* SrPdF4 (Fddd): r²SCAN shifted to the HSE06 gap onset of direct absorption at 1 per μm 3.47 eV, calculated onset above band gap 0.14 eV, onset of direct absorption at 10 per μm 3.52 eV, direct absorption at 589 nm 0.00 per μm, efficiency of an ideal solar cell 0.5 μm thick by direct absorption 1.2 %
* Na2UO2(BO3) (Cmcm): r²SCAN+U shifted to the HSE06 gap onset of direct absorption at 1 per μm 4.92 eV, calculated onset above band gap 1.35 eV, onset of direct absorption at 10 per μm 6.33 eV, direct absorption at 589 nm 0.00 per μm, efficiency of an ideal solar cell 0.5 μm thick by direct absorption 0.1 %
* CaMnOSe (Pca21): r²SCAN shifted to the HSE06 gap onset of direct absorption at 1 per μm 3.37 eV, calculated onset above band gap 0.15 eV, onset of direct absorption at 10 per μm 4.04 eV, direct absorption at 589 nm 0.00 per μm, efficiency of an ideal solar cell 0.5 μm thick by direct absorption 1.8 %
* ZnBr2 (I41/acd): r²SCAN+rVV10 shifted to the HSE06 gap onset of direct absorption at 1 per μm 4.54 eV, calculated onset above band gap 0.02 eV, onset of direct absorption at 10 per μm 5.32 eV, direct absorption at 589 nm 0.00 per μm, efficiency of an ideal solar cell 0.5 μm thick by direct absorption 0.0 %
* BeS (R3m): r²SCAN shifted to the HSE06 gap onset of direct absorption at 1 per μm 6.16 eV, calculated onset above band gap 2.06 eV, onset of direct absorption at 10 per μm 6.76 eV, direct absorption at 589 nm 0.00 per μm, efficiency of an ideal solar cell 0.5 μm thick by direct absorption 0.0 %
* Cu2MgF8 (P21/c): r²SCAN shifted to the HSE06 gap onset of direct absorption at 1 per μm 3.57 eV, calculated onset above band gap 0.17 eV, onset of direct absorption at 10 per μm 4.65 eV, direct absorption at 589 nm 0.00 per μm, efficiency of an ideal solar cell 0.5 μm thick by direct absorption 1.0 %
* C2H5CuO4P (P21/c): r²SCAN+rVV10 shifted to the HSE06 gap onset of direct absorption at 1 per μm 4.27 eV, calculated onset above band gap 0.06 eV, onset of direct absorption at 10 per μm 4.84 eV, direct absorption at 589 nm 0.00 per μm, efficiency of an ideal solar cell 0.5 μm thick by direct absorption 0.0 %
* ZnTc2O8 (P-3m1): r²SCAN+rVV10 shifted to the HSE06 gap onset of direct absorption at 1 per μm 4.72 eV, calculated onset above band gap 0.09 eV, onset of direct absorption at 10 per μm 4.76 eV, direct absorption at 589 nm 0.00 per μm, efficiency of an ideal solar cell 0.5 μm thick by direct absorption 0.0 %